Calculated properties

formula & case & functional & remark & result \\
\hline
O-deficient site (V_O) with added S close to the a-SiO$_2$/a-InGaZnO$_4$ interface & depth in a-InGaZnO$_4$ = 0.8 Å, relative to interface 1 & HISS & one site in one model; a lower structure may be missing; the passivant doesn't stay bonded at the defect; includes a wider rearrangement of the stack; an unsure charge correction; its depth differs with its charge; not checked against measurements & reaction energy of passivation against elemental orthorhombic S$_8$ (negative if exothermic), E$_F$ at gap center of a-InGaZnO$_4$ -3.93 eV; E$_{pass}$ for H$_2$S passivation with H$_2$ evolution, negative if exothermic, E$_F$ = midgap of amorphous InGaZnO$_4$ -3.43 eV \\
unmodified nickel (111) & ordered monolayer of the amine C18H39N (R-NH2 → RNH2*, R = octadecyl) & rev-vdW-DF2 & this kind of calculation missed its lab check & molecular areal density of lowest energy per molecule (candidates 3.85, 4.81 and 5.5) 3.85 molecules/nm² \\